Computed values

According to r2SCAN+U, SrCoO<sub>2</sub> (I-42d, tetragonal) has a maximum altermagnetic splitting ΔE<sub>max</sub> of 0.09 eV, an average altermagnetic spin splitting of 0.013 eV and an E(lowest non-altermagnetic order) − E(lowest altermagnetic order) of 2.3 meV per magnetic atom.
According to r2SCAN+U, YMoO3 (Pnma) has a maximum altermagnetic splitting ΔE<sub>max</sub> of 0.17 eV, an average altermagnetic spin splitting of 0.023 eV and an E(lowest non-altermagnetic order) − E(lowest altermagnetic order) of 3.8 meV per magnetic atom.
At the r2SCAN meta-GGA level, AgPdF<sub>3</sub> (R-3c, rhombohedral) shows a maximum altermagnetic splitting ΔE<sub>max</sub> of 0.13 eV, an average altermagnetic spin splitting of 0.017 eV and an E(lowest non-altermagnetic order) − E(lowest altermagnetic order) of 52.8 meV per magnetic atom.
According to r2SCAN meta-GGA, CuHgO<sub>2</sub> (I4<sub>1</sub>/a, tetragonal) has a maximum altermagnetic splitting ΔE<sub>max</sub> of 0.29 eV, an average altermagnetic spin splitting of 0.084 eV and an E(lowest non-altermagnetic order) − E(lowest altermagnetic order) of 6.8 meV per magnetic atom.